DFT results

compound; symmetry; case; theory; result
MgZnSi2O6; R3; uniaxially strained by -3.6% along [11-20]; DFT (r2SCAN); calculated band-gap energy 5.56 eV
ordered In1.5Al0.5O3; Cm; at the lattice parameters of Ga3AlO6; DFT-LDA; directional harmonic mean hole mass ⟨1/m_h*⟩⁻¹ 1.601 m₀
ordered AlAs0.875Sb0.125; Pm; uniaxially strained by +1.2% along [010]; DFT-LDA; directional harmonic mean hole mass ⟨1/m_h*⟩⁻¹ 0.280 m₀
Mg17Gd6Sn6C; Fm-3m; -; PBE+U; max. atomic spin moment m_s 6.980 μB
Y2ScAlO6; P-6m2; ε_biax = -0.5% in the (0001) plane; DFT (PBEsol); calculated band-gap energy 3.12 eV
PdIrGe; P63/mmc; -; DFT-LDA; wavenumber of the lowest-lying optical phonon at the Brillouin zone centre (negative if imaginary) -44.30 cm⁻¹
Li2Sn2O5; Ccc2; uniaxially strained by +0.5% along [010]; rigid-ion Morse (force field); V/N 15.7 Å3/atom
NbVC; P3m1; -; vdW-DF-C09; E_f -0.51 eV/atom
BaCa2Ti3O9; Cmmm; ε_biax = +0.5% in the (100) plane; DFT (PBEsol); calculated smallest valence-to-conduction band gap at the same k-point 2.017 eV
Ga6Al2PAs7; P3m1; -; MACE-MPA-0 (machine-learned potential); E_f -0.39 eV/atom
InGaS3; R3c; ε_biax = +1.6% in the (0001) plane; DFT (PBE); "length of lattice vector a 6.548 Å; length of lattice vector c 17.13 Å; theoretical density 4.396 g cm⁻³; d_max from S to its first coordination shell 2.710 Å; perpendicular strain ε_⊥ along the (0001) normal -1.125 %"
InAlP2; P-4m2; +1.6% biaxial strain in the (001) plane, other dimensions held; DFT (PBE); "avg. NN distance r_NN 2.469 Å; distance from phosphorus to the closest atom in its first coordination shell 2.432 Å; d_max from P to its first coordination shell 2.579 Å"